Sc3IrGe3 in Cmcm, 193Ir Mössbauer spectrum by DFT-r2SCAN → δ(Ir) relative to metallic Ir -0.06 mm/s